Te substituting for Si at the Si(110)/SiO2 interface (graded model) (incorporated dose: 1.59x10^14 at/cm2) was studied in r2SCAN (remark: another sort of site lies lower; energies inside the oxide are probably several eV too high; a lone dopant may differ; an idealized interface; this method failed its lab check), where its dopant energy on the Si sublattice deep inside SiO2, relative to the primary interface site equals 5.64 eV and its dopant energy on the O sublattice deep inside SiO2, relative to the primary interface site equals -0.63 eV.
Within r2SCAN, substitutional Ga on the Si site at the 4H-SiC(0001)/SiO2 interface (incorporated dose: 1.74x10^14 at/cm2) (remark: energies inside the insulator are largely the cost of charging the slab; an idealized interface; this method failed its lab check) is found to have a relative energy of the dopant on a bulk-like Si site in 4H-SiC, referenced to the main interface site of 0.24 eV, a relative energy of the substitutional impurity on the Si site in the 5th atomic layer of 4H-SiC (main interface site = 0) of 0.26 eV, a ΔE for Si-site substitution in atomic layer 3 of 4H-SiC, relative to the main interface site of 0.00 eV, a relative energy of the substitutional impurity on the Si site in the 1st atomic layer of 4H-SiC (main interface site = 0) of 0.30 eV and a dopant energy on the Si sublattice deep inside SiO2, relative to the primary interface site of 3.62 eV.
Within HSE06, N in place of Si at the interface of NiSi2(111) on Si(111), type B (1.95×10¹⁴ per cm²) (remark: another sort of site lies lower; an idealized interface; the same calculation in r2SCAN failed its lab check) is found to have an energy on the substitutional site in the interior of Si relative to the main interface site of 0.13 eV, an E_rel (substitutional, Si atomic layer 3, main interface site = 0) of 0.19 eV, a ΔE (interface interstitial minus main interface site) of -0.70 eV, an energy at the substitutional site in the second Si atomic layer relative to the main interface site of 0.00 eV and a dopant energy on the Si sublattice deep inside NiSi2, relative to the primary interface site of 0.67 eV.
H as an interstitial at the interface of NiGe(101) on Ge(111) (1.79×10¹⁴ per cm²) was studied in r2SCAN (remark: an idealized interface; this method failed its lab check), where its E(interstitial in Ge interior) − E(main interface site) equals 1.61 eV, its ΔE (interface interstitial minus main interface site) equals 0.00 eV and its energy of an interstitial in bulk NiGe relative to the main interface site equals 0.73 eV.
Ga in place of In at the interface of TiN(001) on InP(001) (1.43×10¹⁴ per cm²) was studied in r2SCAN (remark: an idealized interface; this method failed its lab check on Si and Ge), where its dopant energy on the In sublattice deep inside InP, relative to the primary interface site equals 0.20 eV, its substitutional impurity energy on the indium site in the sixth atomic plane of InP, referenced to the principal interface site equals 0.20 eV, its impurity energy on the In sublattice in the fourth atomic plane of InP, referenced to the principal interfacial site equals 0.00 eV and its relative energy (In site in the 2nd atomic layer of InP vs. main interface site) equals 0.28 eV.
Within HSE06, TiN(001)/Si(001) junction with Pt replacing Ti at the interface (incorporated dose: 1.35x10^14 at/cm2) (remark: the contact is strongly strained; an idealized interface; the same calculation in r2SCAN failed its lab check) is found to have an energy of the dopant on an interfacial Ti site with respect to the main interface site of 0.15 eV, a relative energy when substituting for Ti in the first TiN atomic layer (main interface site = 0) of 0.00 eV and a dopant energy on the Ti sublattice deep inside TiN, relative to the primary interface site of 4.35 eV.
Within r2SCAN, C_Ge substitutional impurity at the NiGe(010)∥Ge(001) interface (incorporated dose: 1.55x10^14 at/cm2) (remark: an idealized interface; this method failed its lab check) is found to have a relative energy (Ge site in the 2nd atomic layer of NiGe vs. main interface site) of 0.27 eV, a dopant energy on the Ge sublattice deep inside NiGe, relative to the primary interface site of 0.99 eV and a dopant energy on the Ni sublattice deep inside NiGe, relative to the primary interface site of 0.98 eV.
Within HSE06, S in place of Si at the interface of Al(001) on Si(001) (1.69×10¹⁴ per cm²) (remark: the contact is strongly strained; a lone dopant may differ; an idealized interface; the same calculation in r2SCAN failed its lab check) is found to have an energy on the substitutional site in the interior of Si relative to the main interface site of 2.75 eV, an E_rel (substitutional, Si atomic layer 3, main interface site = 0) of 1.85 eV and a site energy w.r.t. the main interface site (substitutional, 1st Si atomic layer) of 0.00 eV.
Within r2SCAN, Sn in place of Ga or In at the interface of In0.25Ga0.75N on GaN(0001) (2.85×10¹⁴ per cm²) is found to have a dopant energy on the Ga sublattice deep inside GaN, relative to the primary interface site of 0.29 eV, a relative energy for Ga-site substitution in the 5th GaN atomic layer (main interface site taken as zero) of 0.23 eV, an energy of the impurity replacing Ga in the third atomic layer of GaN with respect to the main interface site of 0.17 eV, a relative energy when substituting for Ga in the first GaN atomic layer (main interface site = 0) of 0.02 eV, a relative energy (Ga site in the 2nd atomic layer of In0.25Ga0.75N vs. main interface site) of 0.04 eV and a relative energy (In site in the 2nd atomic layer of In0.25Ga0.75N vs. main interface site) of 0.00 eV.
an interstitial hydrogen impurity at the film-substrate interface of Si0.5Ge0.5 on Si(001) (incorporated dose: 1.69x10^14 at/cm2) was studied in r2SCAN (remark: the alloy is an ordered stand-in), where its E(interstitial in Si interior) − E(main interface site) equals 0.00 eV, its ΔE (interface interstitial minus main interface site) equals 0.00 eV and its energy of an interstitial in bulk Si0.5Ge0.5 relative to the main interface site equals 0.10 eV.
the GaP/Si(001) heterojunction with Sn replacing an interfacial Si atom (incorporated dose: 1.69x10^14 at/cm2) was studied in r2SCAN, where its energy on the substitutional site in the interior of Si relative to the main interface site equals 0.09 eV, its energy at the substitutional site in the seventh Si atomic layer relative to the main interface site equals 0.09 eV, its E_rel (substitutional, Si atomic layer 3, main interface site = 0) equals 0.07 eV, its energy at the substitutional site in the second Si atomic layer relative to the main interface site equals 0.20 eV and its site energy w.r.t. the main interface site (substitutional, 1st Si atomic layer) equals 0.00 eV.
Fe in place of Al or Ga at the interface of Al0.25Ga0.75As on GaAs(001) (1.56×10¹⁴ per cm²) was studied in r2SCAN, where its dopant energy on the Ga sublattice deep inside Al0.25Ga0.75As, relative to the primary interface site equals 0.01 eV and its dopant energy on the Al sublattice deep inside Al0.25Ga0.75As, relative to the primary interface site equals 0.01 eV.
Within HSE06, Ga substituting for Si at the Si(111)/SiO2 interface (graded model) (incorporated dose: 1.95x10^14 at/cm2) (remark: energies inside the insulator are largely the cost of charging the slab; an idealized interface; this method failed its lab check) is found to have an energy on the substitutional site in the interior of Si relative to the main interface site of 0.06 eV and an E_rel (substitutional, Si atomic layer 3, main interface site = 0) of 0.00 eV.
interstitial K at the SiO2/Si(001) interface, rough model (incorporated dose: 1.69x10^14 at/cm2) was studied in r2SCAN (remark: a nearly equal site gives another shift; energies inside the insulator are largely the cost of charging the slab; a lone dopant may differ; an idealized interface; this method failed its lab check), where its E(interstitial in Si interior) − E(main interface site) equals 4.77 eV, its ΔE (interface interstitial minus main interface site) equals 0.00 eV and its energy of an interstitial in bulk SiO2 relative to the main interface site equals 0.06 eV.
Within HSE06, B substituting for Si at the Ag(111)/Si(111) interface (incorporated dose: 1.95x10^14 at/cm2) (remark: a nearly equal site gives another shift; an idealized interface; the same calculation in r2SCAN failed its lab check) is found to have an energy on the substitutional site in the interior of Si relative to the main interface site of 0.45 eV, an E_rel (substitutional, Si atomic layer 3, main interface site = 0) of 0.12 eV and an energy at the substitutional site in the second Si atomic layer relative to the main interface site of 0.00 eV.
the GaAs/Ge(110) heterojunction with Mg replacing an interfacial Ge atom (incorporated dose: 1.46x10^14 at/cm2) was studied in r2SCAN, where its energy on the substitutional site in the interior of Ge relative to the main interface site equals 0.39 eV, its energy to move the impurity from the main interface site to a lattice site in the fourth germanium atomic layer equals 0.38 eV, its energy at the substitutional site in the second Ge atomic layer relative to the main interface site equals 0.34 eV and its site energy w.r.t. the main interface site (substitutional, 1st Ge atomic layer) equals 0.00 eV.
P substituting for Ge or Si at the PtSi(110)/Si0.5Ge0.5(111) interface (incorporated dose: 1.25x10^14 at/cm2) was studied in r2SCAN (remark: a lone dopant may differ; an idealized interface; this method failed its lab check), where its dopant energy on the Ge sublattice deep inside Si0.5Ge0.5, relative to the primary interface site equals 1.18 eV, its dopant energy on the Si sublattice deep inside Si0.5Ge0.5, relative to the primary interface site equals 1.21 eV, its substitutional impurity energy on the germanium site in the sixth atomic plane of Si0.5Ge0.5, referenced to the principal interface site equals 0.92 eV, its energy of the impurity replacing Ge in the third atomic layer of Si0.5Ge0.5 with respect to the main interface site equals 0.51 eV, its relative energy when substituting for Si in the first Si0.5Ge0.5 atomic layer (main interface site = 0) equals 0.23 eV and its relative energy when substituting for Ge in the first Si0.5Ge0.5 atomic layer (main interface site = 0) equals 0.31 eV.
Within r2SCAN, P_Si substitutional defect at the Si(110)-SiO2 interface, abrupt-interface model (incorporated dose: 1.59x10^14 at/cm2) (remark: a nearly equal site gives another shift; energies inside the oxide are probably several eV too high; an idealized interface; this method failed its lab check) is found to have an energy on the substitutional site in the interior of Si relative to the main interface site of 0.00 eV, an E(Si site, 5th atomic layer of Si) − E(main interface site) of 0.03 eV, an E_rel (substitutional, Si atomic layer 3, main interface site = 0) of 0.08 eV, an energy at the substitutional site in the second Si atomic layer relative to the main interface site of 0.00 eV, a site energy w.r.t. the main interface site (substitutional, 1st Si atomic layer) of 0.81 eV and a dopant energy on the Si sublattice deep inside SiO2, relative to the primary interface site of 4.63 eV.
Within HSE06, fluorine interstitial at the NiGe(010)/Ge(001) interface (incorporated dose: 1.55x10^14 at/cm2) (remark: another sort of site lies lower; a lone dopant may differ; an idealized interface; the same calculation in r2SCAN failed its lab check) is found to have an E(interstitial in Ge interior) − E(main interface site) of 0.92 eV, a ΔE (interface interstitial minus main interface site) of 0.00 eV, a relative energy when substituting for Ge in the first NiGe atomic layer (main interface site = 0) of -0.80 eV and an energy of an interstitial in bulk NiGe relative to the main interface site of 2.29 eV.
Within r2SCAN, substitutional Zn on the Ga or In site at the In0.5Ga0.5As/InP(001) heterointerface (incorporated dose: 1.43x10^14 at/cm2) is found to have a dopant energy on the In sublattice deep inside In0.5Ga0.5As, relative to the primary interface site of -0.01 eV and a dopant energy on the Ga sublattice deep inside In0.5Ga0.5As, relative to the primary interface site of -0.04 eV.
Within r2SCAN, Mg in place of Al or Ga at the interface of Al0.5Ga0.5As on GaAs(001) (1.56×10¹⁴ per cm²) is found to have a dopant energy on the Ga sublattice deep inside GaAs, relative to the primary interface site of -0.01 eV, an energy on the Ga site in the eighth atomic layer of GaAs relative to the main interface site of 0.00 eV, an impurity energy on the Ga sublattice in the fourth atomic plane of GaAs, referenced to the principal interfacial site of 0.02 eV, a relative energy (Ga site in the 2nd atomic layer of GaAs vs. main interface site) of 0.02 eV, a relative energy when substituting for Al in the first Al0.5Ga0.5As atomic layer (main interface site = 0) of 0.03 eV and a relative energy when substituting for Ga in the first Al0.5Ga0.5As atomic layer (main interface site = 0) of 0.00 eV.
Sb_Si substitutional impurity at the Y3Si5(0001)∥Si(111) interface (incorporated dose: 1.3x10^14 at/cm2) was studied in HSE06 (remark: a lone dopant may differ; an idealized interface; the same calculation in r2SCAN failed its lab check), where its energy on the substitutional site in the interior of Si relative to the main interface site equals 0.79 eV, its E_rel (substitutional, Si atomic layer 3, main interface site = 0) equals 0.72 eV, its site energy w.r.t. the main interface site (substitutional, 1st Si atomic layer) equals 0.00 eV, its relative energy (Si site in the 2nd atomic layer of Y3Si5 vs. main interface site) equals 0.08 eV and its dopant energy on the Si sublattice deep inside Y3Si5, relative to the primary interface site equals -0.57 eV.
an interstitial lithium impurity at the film-substrate interface of GaAs on Ge(001) (incorporated dose: 1.55x10^14 at/cm2) was studied in r2SCAN, where its E(interstitial in Ge interior) − E(main interface site) equals 0.11 eV, its ΔE (interface interstitial minus main interface site) equals 0.00 eV and its energy of an interstitial in bulk GaAs relative to the main interface site equals 0.26 eV.
F interstitial at the B-type NiSi2(111)/Si(111) interface (incorporated dose: 1.95x10^14 at/cm2) was studied in r2SCAN (remark: another sort of site lies lower; an idealized interface; this method failed its lab check), where its E(interstitial in Si interior) − E(main interface site) equals 0.76 eV, its ΔE (interface interstitial minus main interface site) equals 0.00 eV, its dopant energy on the Si sublattice deep inside NiSi2, relative to the primary interface site equals 1.19 eV and its energy of an interstitial in bulk NiSi2 relative to the main interface site equals 2.14 eV.